{"formula": "HfZrAs2S2", "sg": "Imm2, #44", "xc": "GGA-PBEsol", "remark": "without LO-TO splitting", "highest-frequency Γ mode without LO–TO splitting [cm⁻¹]": 319}
{"formula": "YRuSi", "sg": "P4/nmm, #129", "xc": "GGA-PBEsol", "remark": "without LO-TO splitting", "highest-frequency Γ mode without LO–TO splitting [cm⁻¹]": 356}
{"formula": "Ru2CuPtO8", "sg": "Immm", "case": "-0.5% biaxial strain in the (100) plane", "xc": "GGA-PBEsol", "remark": "without LO-TO splitting", "highest-frequency Γ mode without LO–TO splitting [cm⁻¹]": 740}
{"formula": "Ti2CuPd5", "sg": "I4/mmm", "case": "-1.2% biaxial strain in the (001) plane", "xc": "EAM (force field)", "remark": "without LO-TO splitting", "highest-frequency Γ mode without LO–TO splitting [cm⁻¹]": 272}
{"formula": "CdZnTe2", "sg": "P3m1", "xc": "rVV10", "remark": "without LO-TO splitting", "highest-frequency Γ mode without LO–TO splitting [cm⁻¹]": 169}
{"formula": "Li2Sc2Se3Te", "sg": "C2, #5", "xc": "r²SCAN", "remark": "without LO-TO splitting", "highest-frequency Γ mode without LO–TO splitting [cm⁻¹]": 314}
{"formula": "TiTaGaC", "sg": "P-3m1, #164", "case": "(0001) plane strained biaxially by -1.5%", "xc": "r²SCAN", "remark": "without LO-TO splitting", "highest-frequency Γ mode without LO–TO splitting [cm⁻¹]": 697}
{"formula": "Ti2AgAl3", "sg": "Cmmm, #65", "xc": "GGA-PBEsol", "remark": "without LO-TO splitting", "highest-frequency Γ mode without LO–TO splitting [cm⁻¹]": 339}